## the aqueous equilibrium [Co(C2H5O7P2)(H2O)4]⁻ ⇌ [Co(C2H4O7P2)(H2O)4]²⁻ + H⁺, ligand, in any protonation state: 1-hydroxyethane-1,1-diphosphonate
r²SCAN-D4/SMD//B3LYP-D4 with 12 explicit outer waters results
remark: the same calculation in ωB97M-V/SMD missed its lab check; the method's mean absolute error on like measurements is 2.6 log units
acid dissociation exponent at 25 °C: 5.6

## dissociation C3H4N2 ⇌ C3H3N2⁻ + H⁺ in water, ligand, in any protonation state: pyrazole
PBE0-D3(BJ)/SMD//B3LYP-D4 with no outer waters and a literature proton hydration energy results
remark: the same calculation in ωB97M-V/SMD missed its lab check; the method's mean absolute error on like measurements is 3.8 log units
acid dissociation exponent at 25 °C: 21.3

## loss of H⁺ and H2O from [Ru(C6H6O7)(H2O)4]⁺ to give [Ru(C6H5O7)(H2O)3] in water, ligand, in any protonation state: citrate
r²SCAN-D4/SMD//B3LYP-D4 with no outer waters and a literature proton hydration energy results
remark: the same calculation in ωB97M-V/SMD missed its lab check; the method's mean absolute error on like measurements is 4.0 log units
acid dissociation exponent at 25 °C: -4.2

## the aqueous equilibrium [Sc(H2O)7]³⁺ ⇌ [Sc(OH)(H2O)5]²⁺ + H2O + H⁺
LC-ωPBE-D3(BJ)/SMD//B3LYP-D4 with no outer waters and a literature proton hydration energy results
remark: the same calculation in ωB97M-V/SMD missed its lab check; the method's mean absolute error on like measurements is 4.1 log units
acid dissociation exponent at 25 °C: -1.2

## loss of H⁺ and 2 H2O from [Zn(CH2N5)(H2O)5]⁺ in water to give [Zn(CH2N5)(OH)(H2O)2], ligand, in any protonation state: 5-aminotetrazolate
PBE0-D3(BJ)/SMD//B3LYP-D4 with 12 explicit outer waters results
remark: the same calculation in ωB97M-V/SMD missed its lab check; the method's mean absolute error on like measurements is 2.2 log units
acid dissociation exponent at 25 °C: 4.2

## reaction [FeCl3(H2O)3] ⇌ [FeCl3(OH)]⁻ + 2 H2O + H⁺ in aqueous solution
PBE0-D3(BJ)/SMD//B3LYP-D4 with 12 explicit outer waters results
remark: the same calculation in ωB97M-V/SMD missed its lab check; the method's mean absolute error on like measurements is 2.2 log units
acid dissociation exponent at 25 °C: 3.4

## the aqueous equilibrium [Ge(C4H4O6)(OH)2(H2O)] + H2O ⇌ [Ge(C4H4O6)(OH)3(H2O)]⁻ + H⁺, ligand, in any protonation state: L-tartrate
PBE0-D3(BJ)/SMD//B3LYP-D4 with no outer waters and a literature proton hydration energy results
remark: the same calculation in ωB97M-V/SMD missed its lab check; the method's mean absolute error on like measurements is 4.1 log units
acid dissociation exponent at 25 °C: 3.8

## the aqueous equilibrium [WO(OH)3(H2O)2] ⇌ [WO(OH)4(H2O)]⁻ + H⁺
ωB97M-V/SMD//B3LYP-D4 with no outer waters and a literature proton hydration energy results
remark: this method missed its lab check; the method's mean absolute error on like measurements is 4.1 log units
acid dissociation exponent at 25 °C: 1.9
standard reaction Gibbs energy at 25 °C: 11.1 kJ mol⁻¹

## aqueous deprotonation step [WO2(C2H3O2)(OH)2(H2O)]⁻ → [WO2(C2H3O2)(OH)3]²⁻ + H⁺, ligand, in any protonation state: acetate
ωB97M-V/SMD//B3LYP-D4 with 12 explicit outer waters plus a DLPNO-CCSD(T) correction found without them results
remark: the same calculation in ωB97M-V/SMD missed its lab check; the method's mean absolute error on like measurements is 1.9 log units
acid dissociation exponent at 25 °C: 9.5

## acid ionization [Hf(HPO4)(OH)2(H2O)3](aq) ⇌ H⁺(aq) + [Hf(HPO4)(OH)3(H2O)2]⁻(aq), ligand, in any protonation state: phosphate
PBE0-D3(BJ)/SMD//B3LYP-D4 with no outer waters and a literature proton hydration energy results
remark: the same calculation in ωB97M-V/SMD missed its lab check; the method's mean absolute error on like measurements is 4.1 log units
acid dissociation exponent at 25 °C: 2.9

## aqueous deprotonation step [WO3(H3SiO4)]⁻ → [WO3(H2SiO4)]²⁻ + H⁺, ligand, in any protonation state: silicate
r²SCAN-D4/SMD//B3LYP-D4 with no outer waters and a literature proton hydration energy results
remark: the same calculation in ωB97M-V/SMD missed its lab check; the method's mean absolute error on like measurements is 4.0 log units
acid dissociation exponent at 25 °C: 13.7

## dissociation of [WO2(OH)(H2O)3]⁺ into [WO2(OH)2(H2O)2] and H⁺ in aqueous solution
r²SCAN-D4/SMD//B3LYP-D4 with 12 explicit outer waters results
remark: the same calculation in ωB97M-V/SMD missed its lab check; the method's mean absolute error on like measurements is 2.6 log units
acid dissociation exponent at 25 °C: 0.6

## loss of H⁺ and 2 H2O from [Cu(C4H5O6)(H2O)5]⁺ in water to give [Cu(C4H4O6)(H2O)3], ligand, in any protonation state: L-tartrate
PBE0-D3(BJ)/SMD//B3LYP-D4 with 12 explicit outer waters results
remark: the same calculation in ωB97M-V/SMD missed its lab check; the method's mean absolute error on like measurements is 2.2 log units
acid dissociation exponent at 25 °C: -5.1

## acid dissociation equilibrium [Ti(H2O)6]³⁺ ⇌ [Ti(OH)(H2O)5]²⁺ + H⁺ in water
ωB97M-V/C-PCM//B3LYP-D4 with no outer waters and a literature proton hydration energy results
remark: the same calculation in ωB97M-V/SMD missed its lab check
acid dissociation exponent at 25 °C: -13.9

## acid dissociation equilibrium [Fe(H2O)6]³⁺ ⇌ [Fe(OH)(H2O)5]²⁺ + H⁺ in water
ωB97M-V/SMD//B3LYP-D4 with no outer waters and a literature proton hydration energy results
remark: this method missed its lab check; the method's mean absolute error on like measurements is 4.1 log units
acid dissociation exponent at 25 °C: -8.8
standard reaction Gibbs energy at 25 °C: -50.5 kJ mol⁻¹

## aqueous equilibrium HI ⇌ I⁻ + H⁺
r²SCAN-D4/SMD//B3LYP-D4 with no outer waters and a literature proton hydration energy results
remark: the same calculation in ωB97M-V/SMD missed its lab check; the method's mean absolute error on like measurements is 3.4 log units
acid dissociation exponent at 25 °C: -7.6

## aqueous-phase reaction Bi(OH)3 + H2O → Bi(OH)4⁻ + H⁺
DLPNO-CCSD(T)/CBS//B3LYP-D4 plus ωB97M-V/SMD solvation with no outer waters and a literature proton hydration energy results
remark: the same calculation in ωB97M-V/SMD missed its lab check; the method's mean absolute error on like measurements is 4.4 log units
acid dissociation exponent at 25 °C: 19.0

## aqueous deprotonation step [WO(O2)2(OH)(H2O)]⁻ → [WO(O2)2(OH)2]²⁻ + H⁺, ligand, in any protonation state: peroxide
LC-ωPBE-D3(BJ)/SMD//B3LYP-D4 with no outer waters and a literature proton hydration energy results
remark: the same calculation in ωB97M-V/SMD missed its lab check; the method's mean absolute error on like measurements is 4.1 log units
acid dissociation exponent at 25 °C: 14.7

## acid ionization [GeF(OH)3(H2O)](aq) ⇌ H⁺(aq) + [GeF(OH)4]⁻(aq)
r²SCAN-D4/SMD//B3LYP-D4 with no outer waters and a literature proton hydration energy results
remark: the same calculation in ωB97M-V/SMD missed its lab check; the method's mean absolute error on like measurements is 4.0 log units
acid dissociation exponent at 25 °C: 4.1

## reaction [CdF2(H2O)4] ⇌ [CdF2(OH)(H2O)]⁻ + 2 H2O + H⁺ in aqueous solution
DLPNO-CCSD(T)/CBS//B3LYP-D4 plus ωB97M-V/SMD solvation with no outer waters and a literature proton hydration energy results
remark: the same calculation in ωB97M-V/SMD missed its lab check; the method's mean absolute error on like measurements is 4.4 log units
acid dissociation exponent at 25 °C: 10.2

## the aqueous equilibrium [Ga(C3H4N2)(H2O)5]³⁺ ⇌ [Ga(C3H4N2)(OH)(H2O)4]²⁺ + H⁺, ligand, in any protonation state: imidazole
DLPNO-CCSD(T)/CBS//B3LYP-D4 plus ωB97M-V/SMD solvation with no outer waters and a literature proton hydration energy results
remark: the same calculation in ωB97M-V/SMD missed its lab check; the method's mean absolute error on like measurements is 4.4 log units
acid dissociation exponent at 25 °C: -2.7

## the aqueous equilibrium [AsCl(OH)2] ⇌ [AsOCl(OH)]⁻ + H⁺
r²SCAN-D4/SMD//B3LYP-D4 with 12 explicit outer waters results
remark: the same calculation in ωB97M-V/SMD missed its lab check; the method's mean absolute error on like measurements is 2.6 log units
acid dissociation exponent at 25 °C: 5.2

## [RuF(OH)(H2O)4]²⁺(aq) ⇌ [RuF(OH)2(H2O)3]⁺(aq) + H⁺(aq)
LC-ωPBE-D3(BJ)/SMD//B3LYP-D4 with no outer waters and a literature proton hydration energy results
remark: the same calculation in ωB97M-V/SMD missed its lab check; the method's mean absolute error on like measurements is 4.1 log units
acid dissociation exponent at 25 °C: -6.5

## aqueous equilibrium [NbO(OH)4(H2O)]⁻ ⇌ [NbO2(OH)3]²⁻ + H2O + H⁺
LC-ωPBE-D3(BJ)/SMD//B3LYP-D4 with no outer waters and a literature proton hydration energy results
remark: the same calculation in ωB97M-V/SMD missed its lab check; the method's mean absolute error on like measurements is 4.1 log units
acid dissociation exponent at 25 °C: 16.8